Computed values

compound; case; functional; remark; quadrupole coupling C_Q of ¹¹⁵In [MHz]; field-gradient asymmetry η
amorphous InGaZnO4 of low density (4.75 g/cm³); "In atom (with a share of the trapped electrons; neighbours O at 2.08, 2.17, 2.27 and 2.54 Å; nearest metal Ga at 2.61 Å; 1.46 Å from the defect) at an O vacancy (charge 0; the missing O was bonded to 2 In and 1 Ga; nearest metals In at 1.5 Å, Ga at 1.9 Å, Zn at 3.0 Å, In at 3.1 Å and Ga at 3.4 Å)"; HSE06 on r2SCAN geometries; "such values missed their lab check, which had only other elements; a learned potential made the glass; includes a lasting rearrangement of the glass; the sign means little, as η is near 1"; -369; 0.94